Calculated properties

[PBE] TiFeH2 (space group Cmmm), -2.4% biaxial strain in the (001) plane: density of states within about 0.2 eV of the Fermi level = 0.662 states/eV per atom, largest spin moment on one atom = 0.000 μB, energy relative to the unstrained cell = 8.688 meV/atom, mean in-plane stress, positive in tension = -9.290 GPa
[PBE] BaSrZr2O6 (space group Fm-3m): volume = 14.8 Å³/atom
[HSE06@PBE] SiGe (space group Ama2), +1% uniaxial strain along [010]: calculated band gap = 0.95 eV [experimental value: Si0.5Ge0.5 (alloy, amorphous): optical gap 1.43 eV (film, hydrogenated a-Si,Ge:H, about 50 at.% Ge, magnetron sputtered, Tauc plot)]
[HSE06] In6PAs2Sb3 (space group Pm): calculated band gap = 0.00 eV
[r2SCAN] PbSSeSn, two-dimensional crystal, +1.5% biaxial strain in its plane (remark: doubtful): ionization potential = 3.76 eV
[PBE] La2S6W (space group #148), at 3 GPa: lattice constant a = 6.735 Å, lattice constant c = 14.64 Å, density = 5.665 g/cm³, mean distance to the nearest neighbour = 2.480 Å, shortest distance from La to its first shell of neighbours = 2.838 Å, longest distance from La to its first shell of neighbours = 3.221 Å
[rev-vdW-DF2] Ge2Sc2Te5 (space group #164), -4.5% uniaxial strain along [1-100], other dimensions held: energy relative to the unstrained cell = 15.64 meV/atom, uniaxial stress, positive in tension = -3.981 GPa
[revTPSS] MoO2Se (space group P4/mmm), at 5 GPa (remark: doubtful): density of states within about 0.2 eV of the Fermi level = 0.160 states/eV per atom, mean Fermi velocity = 4.870 10⁵ m/s